Calculated properties

We ran DFT-r2SCAN on Ta3As (C2/c) and found that its ΔH_f is -0.39 eV atom⁻¹.
When Ca3MgZn3 (P21/m) is calculated with DFT-r2SCAN, the ΔH_f is -0.20 eV atom⁻¹.
We ran DFT-r2SCAN on Ba6IrPt2Au (R3) and found that its ΔH_f is -0.57 eV atom⁻¹.
When CeRh3B2 (P6/mmm) is calculated with DFT-r2SCAN, the ΔH_f is -0.76 eV atom⁻¹.
When NaMgP (P4/nmm) is calculated with DFT-r2SCAN, the ΔH_f is -0.77 eV atom⁻¹.
When Zr5Zn3In (P63/mcm) is calculated with DFT-r2SCAN, the ΔH_f is -0.25 eV atom⁻¹.
When ScIrPdAl (F-43m) is calculated with DFT-r2SCAN, the ΔH_f is -1.00 eV atom⁻¹.
We ran DFT-r2SCAN on Fe3Rh4Cu (R-3m) and found that its ΔH_f is -0.21 eV atom⁻¹.
When Y3Zn4Ge4 (Immm) is calculated with DFT-r2SCAN, the ΔH_f is -0.60 eV atom⁻¹.
When C30H30Er2N2O16 (P-1) is calculated with r²SCAN+rVV10, the ΔH_f is -0.67 eV atom⁻¹.
We ran r²SCAN+U on CsK2PuCl6 (R3) and found that its ΔH_f is -2.34 eV atom⁻¹.
When La4Cu3MoO12 (P21/m) is calculated with DFT-r2SCAN, the ΔH_f is -2.57 eV atom⁻¹.